Calculated properties

With r²SCAN+rVV10, we obtain for monoclinic C₈H₁₀K₄O₁₃ [C2, no. 5] an electron effective mass in a direction tilted 9 degrees from the c axis of 6.4 m₀, a m_e*[010] of 10 m₀ and an effective mass of electrons at an angle of 9° to the normal of the (100) plane of 20 m₀.

Calculations on rhombohedral C2 Cs2 O6 Zn1 [R3̄m, no. 166] with r²SCAN+rVV10 yield an effective mass of electrons in the (001) plane of 0.50 m₀ and an electron effective mass along c of 3.5 m₀.

Calculations on monoclinic C₅H₆BrClN₄ [C2/c, no. 15] with r²SCAN+rVV10 yield an electron effective mass in a direction tilted 17 degrees from the perpendicular to the ab plane of 7.5 m₀ and a m_e*[010] of 42 m₀.

With r2SCAN, we obtain for monoclinic Ga2 Mg2 N4 Sr1 [Cm, no. 8] a m_e*[010] of 0.22 m₀, an effective mass of electrons at an angle of 10° to the crystallographic a axis of 0.23 m₀ and an electron effective mass in a direction tilted 10 degrees from the perpendicular to the ab plane of 0.25 m₀.

Calculations on monoclinic Cs1 I2 [C2/m, no. 12] with r²SCAN+rVV10 yield an electron effective mass along [101̄] of 0.17 m₀, a m_e* (3° from [101]) of 39 m₀ and a m_e*[010] of 48 m₀.

With r²SCAN+rVV10, we obtain for monoclinic Pr1 Se6 Tl3 Y2 [C2/m, no. 12] an electron effective mass m_e* along the a direction of 0.52 m₀, a m_e*[010] of 0.61 m₀ and an effective electron mass along c* of 5.5 m₀.

Calculations on monoclinic Ag1 Cl8 K2 Np1 [P2/m, no. 10] with r²SCAN+rVV10 yield a m_e*[010] of 0.62 m₀ and an effective mass of electrons at an angle of 20° to the normal of the (100) plane of 17 m₀.

With r2SCAN, we obtain for La4MnOS6 [P63mc] an effective mass of electrons in the (001) plane of 5.9 m₀ and an electron effective mass along c of 1.7 m₀.